{"formula": "Mg2RuGa3", "sg": "R-3m, No. 166", "case": "-1% biaxial strain in the (0001) plane", "xc": "r2SCAN+D3(BJ)+SOC", "density of states within about 0.2 eV of the Fermi energy [states/eV per atom]": 0.350, "E(ε) − E(0) [meV/atom]": 1.979, "average in-plane stress (tensile positive) [GPa]": -2.061}
{"formula": "TaRuIrAl", "sg": "Pmmm, No. 47", "xc": "r2SCAN", "density of states within about 0.2 eV of the Fermi energy [states/eV per atom]": 0.444, "average Fermi velocity [10⁵ m/s]": 5.097}
{"formula": "KTlSi", "sg": "P-6m2, No. 187", "xc": "HSE06", "density of states within about 0.2 eV of the Fermi energy [states/eV per atom]": 0.057}
{"formula": "Mg2ScPd3", "sg": "P4/mmm, No. 123", "case": "-1.5% uniaxial strain along [110]", "xc": "TM", "density of states within about 0.2 eV of the Fermi energy [states/eV per atom]": 0.471}
{"formula": "Ti3RuCN3", "sg": "R3m, No. 160", "xc": "LDA", "density of states within about 0.2 eV of the Fermi energy [states/eV per atom]": 0.514}
{"formula": "ordered Ba0.5Sr0.5F", "sg": "R-3m, No. 166", "xc": "r2SCAN-L", "density of states within about 0.2 eV of the Fermi energy [states/eV per atom]": 0.269, "average Fermi velocity [10⁵ m/s]": 2.602}
{"formula": "GaGePb", "sg": "R-3m", "xc": "PBEsol", "density of states within about 0.2 eV of the Fermi energy [states/eV per atom]": 0.331, "single-crystal elastic constant C11 [GPa]": 42.41, "single-crystal elastic constant C12 [GPa]": 49.50, "single-crystal elastic constant C13 [GPa]": 32.35, "single-crystal elastic constant C33 [GPa]": 84.46, "single-crystal elastic constant C44 [GPa]": 16.07}
{"formula": "L12 NbIr3", "case": "+1.5% biaxial strain in the (001) plane", "xc": "PBEsol", "density of states within about 0.2 eV of the Fermi energy [states/eV per atom]": 0.412, "average Fermi velocity [10⁵ m/s]": 5.946, "E(ε) − E(0) [meV/atom]": 12.06, "average in-plane stress (tensile positive) [GPa]": 8.593}